harmonic transition-state theory on r2SCAN+rVV10//rev-vdW-DF2 gives CoAl(110), Al/Co-terminated: cyclo[C(CHCH)CHCHCHCH]* → cyclo[C(CCH)CHCHCHCH]* + H* (remark: the same calculation in rev-vdW-DF2 missed its lab check on barriers; the slab's lower magnetic state isn't used) a log10 k_fwd (s⁻¹) at 200 °C of 8.1, a log10 k_fwd (s⁻¹) at 300 °C of 9.0, a log10 k_fwd (s⁻¹) at 400 °C of 9.6 and a 300 °C reverse rate constant per site at unit coverages, log10(k/s⁻¹) of 2.5.

HSE06 on r2SCAN geometries predicts that an O atom (bonded to 1 In, 1 Ga and 1 Zn; 3.11 Å from the defect) at an O vacancy (charge 0; the missing O was bonded to 1 In, 1 Ga and 1 Zn; nearest metals Zn at 1.6 Å, Ga at 1.8 Å, In at 2.5 Å, Zn at 2.6 Å and In at 3.1 Å) in amorphous InGaZnO4 of low density (5.24 g/cm³) (remark: such values missed their lab check; a learned potential made the glass) has an oxygen-17 quadrupolar coupling C_Q of 5.58 MHz.